Computed values

Compound, Case, Functional, Shortest Cr–N interatomic distance [angstrom], Cr–N stretching force constant for the nearest N atom [eV/Å²], Cr–N distance (2nd to 3rd nearest N atoms) [angstrom], Radial force constant kr between Cr and each of the 2nd to 3rd closest neighbouring N atoms [eV/Å²], 4th to 5th shortest Cr–N interatomic distance [angstrom], Cr–N stretching force constant for the 4th to 5th nearest N atoms [eV/Å²]
wurtzite aluminum nitride, "Cr_{i}, q = +3, spin state 2S = 3", DFT-PBEsol, 1.93, 10.6, 2.06, 4.2, 2.16, 1.3